DFT results

compound & method & remark & log10 of the rate constant of the forward reaction in s⁻¹ at 200 °C & log10 of the rate constant of the forward reaction in s⁻¹ at 300 °C & log10 of the rate constant of the forward reaction in s⁻¹ at 400 °C & log10 of the reverse rate constant in s⁻¹ at 300 °C, per site at unit coverages & log10 of the reactive sticking coefficient at 300 °C \\
\hline
loss of one H atom from adsorbed NH$_3$ to the Ru(0001) surface, leaving NH$_2$* and H* & harmonic transition-state theory on optB88-vdW//rev-vdW-DF2 & the same calculation in rev-vdW-DF2 missed its lab check on barriers & 0.4 & 2.5 & 3.9 & 1.2 & -3.3 \\